TaIr3Al2 [P4/mmm, No. 123]; PBEsol; bulk modulus: 267 GPa
Cr2Ni2AgAu3 [Fmmm]; PBEsol; bulk modulus: 166 GPa
Fe3Ge [Fm-3m]; PBEsol; bulk modulus: 222 GPa
NaBaVF6 [P312]; LDA; bulk modulus: 63 GPa
SrPbO3 (strontium plumbate) [Pm-3m, No. 221]; MACE-MPA-0 (machine-learned potential); bulk modulus: 111 GPa
Ti2TaMoRh2 [P4mm]; HSE12s; bulk modulus: 183 GPa
MgZnSiO4 [Cm, No. 8]; MACE-MPA-0+D3(BJ) (machine-learned potential); bulk modulus: 169 GPa
TiNi3AlGa [Pmm2, No. 25]; PET-OMat-S (machine-learned potential) (remark: doubtful); bulk modulus: 153 GPa
NbC (niobium carbide) [P-6m2, No. 187]; PBEsol; bulk modulus: 287 GPa [expt.: NbC (NaCl type, Fm-3m): bulk modulus = 311 GPa]
Zr4CoPt3Ge4 [Pm]; PET-OMat-S (machine-learned potential); bulk modulus: 161 GPa
GaVO4 (gallium vanadate) [I41/amd, No. 141]; PET-MAD-S 1.6+D3(BJ) (machine-learned potential); bulk modulus: 198 GPa
InAl4P4N [Imm2, No. 44]; SevenNet-l3i5 (machine-learned potential); bulk modulus: 90 GPa